Simulation summary

TiMnCo2Ir2Ga2 in P-4m2 by r2SCAN + SOC -> orbital moments (spins along c, Mn) 0.047 μB, orbital moments (spins along c, Co) 0.014 μB, orbital moments (spins along c, Ir) -0.021 μB, orbital moments (spins along a, Ti) -0.010 μB, orbital moments (spins along a, Mn) 0.050 μB
Al2CrS4 in I-4 by r2SCAN + SOC -> orbital moments (spins along [0 0.05 1], Cr) -0.035 μB, orbital moments (spins along a, Cr) -0.010 μB
CaMgNi10 in Pmmm by r2SCAN + SOC -> orbital moments (spins along a, Ca) -0.002 μB, orbital moments (spins along c, Ca) -0.001 μB
CrZnAl2 in P4/mmm by r2SCAN + SOC -> orbital moments (spins along c, Cr) -0.010 μB, orbital moments (spins along a, Cr) -0.009 μB